Calculated properties

1. Cd3Se2Te (space group P-3m1): r²SCAN+D3(BJ) density of states within about 0.2 eV of the Fermi level 0.167 states/eV per atom
2. Pb2SnNbO6 (space group P4/mmm): PBEsol density of states within about 0.2 eV of the Fermi level 0.327 states/eV per atom
3. hafnium platinum chloride HfPtCl6 (space group P312), at 3 GPa: r²SCAN density of states within about 0.2 eV of the Fermi level 0.819 states/eV per atom
4. nickel tin antimonide Ni3Sn2Sb2 (space group C2/m), -1% biaxial strain in the (001) plane: r²SCAN density of states within about 0.2 eV of the Fermi level 0.389 states/eV per atom, energy relative to the unstrained cell 1.961 meV/atom, mean in-plane stress, positive in tension -1.766 GPa
5. ZrMoS4 (space group P-6m2), +0.8% uniaxial strain along [0001]: rSCAN (remark: doubtful) density of states within about 0.2 eV of the Fermi level 0.137 states/eV per atom
6. Ag2Ga (space group P-62m), +1% biaxial strain in the (0001) plane: WC (remark: doubtful) density of states within about 0.2 eV of the Fermi level 0.297 states/eV per atom
7. intermetallic CoFe (space group Cmmm): LDA density of states within about 0.2 eV of the Fermi level 1.219 states/eV per atom, mean Fermi velocity 3.066 10⁵ m/s, spin polarisation near the Fermi level -46.26 %, largest spin moment on one atom 2.333 μB, energy relative to the P2/c structure -7.13 meV/atom [experiment: Fe0.5Co0.5 (B2, Pm-3m): ordered moment 3 μB (for Fe, ordered alloy, approximate value, polarised neutron diffraction)]
8. AgInO2 (space group R-3m), on the lattice of NaInO2: PBE (remark: doubtful) density of states within about 0.2 eV of the Fermi level 0.094 states/eV per atom
9. niobium molybdenum sulfide NbMoS4 (space group P-6m2), +1.5% uniaxial strain along [11-20], other dimensions held: PBE+D3(BJ) density of states within about 0.2 eV of the Fermi level 0.436 states/eV per atom, energy relative to the unstrained cell 2.102 meV/atom, uniaxial stress, positive in tension 2.851 GPa
10. As3In2NSc2 (space group I4/mmm): r²SCAN (remark: doubtful) density of states within about 0.2 eV of the Fermi level 0.136 states/eV per atom
11. Co3GePtSi3 (space group R3), at 7.5 GPa: PBEsol density of states within about 0.2 eV of the Fermi level 0.425 states/eV per atom
12. LiMg2Pt (space group Fm-3m), +2% biaxial strain in the (111) plane: LDA density of states within about 0.2 eV of the Fermi level 0.357 states/eV per atom, mean Fermi velocity 8.298 10⁵ m/s, energy relative to the unstrained cell 6.713 meV/atom, mean in-plane stress, positive in tension 3.500 GPa
13. intermetallic Au3In4Sn2 (space group P-3m1), P-3m1 order with 67% unlike pairs: PBEsol density of states within about 0.2 eV of the Fermi level 0.350 states/eV per atom, energy relative to the P3m1 order 0.325 meV/atom
14. intermetallic AgIn (space group P-6m2): PBE density of states within about 0.2 eV of the Fermi level 0.310 states/eV per atom, mean Fermi velocity 11.09 10⁵ m/s
15. intermetallic Co3Pd2Ni2 (space group R3m), -1.6% biaxial strain in the (0001) plane: PBE density of states within about 0.2 eV of the Fermi level 1.264 states/eV per atom, spin polarisation near the Fermi level -70.72 %, largest spin moment on one atom 1.853 μB, energy relative to the unstrained cell 8.034 meV/atom, mean in-plane stress, positive in tension -6.838 GPa
16. lead silicide PbSi2 (space group P3m1): PBEsol density of states within about 0.2 eV of the Fermi level 0.107 states/eV per atom
17. hexagonal close-packed ruthenium: r²SCAN density of states within about 0.2 eV of the Fermi level 0.740 states/eV per atom, mean Fermi velocity 7.353 10⁵ m/s
18. intermetallic Ni3Al4 (space group C2/m), +1% uniaxial strain along [001]: LDA density of states within about 0.2 eV of the Fermi level 0.471 states/eV per atom
19. CoIn2Ni (space group P4/mmm): LDA (VWN) density of states within about 0.2 eV of the Fermi level 0.688 states/eV per atom, spin polarisation near the Fermi level -21.96 %, largest spin moment on one atom 0.680 μB
20. Ge2NiPdPt2Si2 (space group Pm), +2.25% shear strain between [100] and [001]: AM05 density of states within about 0.2 eV of the Fermi level 0.292 states/eV per atom
21. hafnium zirconium titanium nitride Hf2Zr2TiN5 (space group R-3m): PBE (remark: doubtful: the k-mesh, or the interpolation on it, may be too coarse) density of states within about 0.2 eV of the Fermi level 0.356 states/eV per atom
22. TiC (titanium carbide) (space group P63/mmc): revPBE density of states within about 0.2 eV of the Fermi level 0.126 states/eV per atom
23. intermetallic Be2TaScSn2 (space group P-3m1), at 4 GPa: PBE density of states within about 0.2 eV of the Fermi level 0.279 states/eV per atom
24. tin tantalum molybdenum selenide SnTaMoSe6 (space group P3m1): r²SCAN density of states within about 0.2 eV of the Fermi level 0.365 states/eV per atom
25. chromium iron carbide Cr2Fe2C (space group P4/mmm): rev-vdW-DF2 (remark: doubtful: the average over energy may be far from the value at the Fermi level itself, and can even change the other way) density of states within about 0.2 eV of the Fermi level 0.912 states/eV per atom
26. intermetallic Mo6PtAl (space group Pm-3), +2.25% uniaxial strain along [111], other dimensions held: PBEsol density of states within about 0.2 eV of the Fermi level 0.553 states/eV per atom, energy relative to the unstrained cell 8.636 meV/atom, uniaxial stress, positive in tension 8.309 GPa
27. C2CrN2W3 (space group Fmm2), +2.4% biaxial strain in the (001) plane: WC density of states within about 0.2 eV of the Fermi level 0.407 states/eV per atom
28. intermetallic Fe4Pd2AlBi (space group R3m): r²SCAN+rVV10 density of states within about 0.2 eV of the Fermi level 0.409 states/eV per atom, spin polarisation near the Fermi level -20.42 %, largest spin moment on one atom 3.070 μB
29. CoCuNiSn (space group F-43m): PBEsol density of states within about 0.2 eV of the Fermi level 0.877 states/eV per atom, mean Fermi velocity 3.473 10⁵ m/s, spin polarisation near the Fermi level -24.40 %, largest spin moment on one atom 0.425 μB, elastic constant C11 163.3 GPa, elastic constant C12 176.2 GPa
30. hexagonal niobium diboride: PBEsol density of states within about 0.2 eV of the Fermi level 0.333 states/eV per atom, mean Fermi velocity 8.286 10⁵ m/s
31. WC (tungsten carbide) (space group F-43m): r²SCAN+SOC density of states within about 0.2 eV of the Fermi level 0.516 states/eV per atom, mean Fermi velocity 3.987 10⁵ m/s
32. SrCaHfAlO6 (space group F-43m): PBEsol density of states within about 0.2 eV of the Fermi level 0.449 states/eV per atom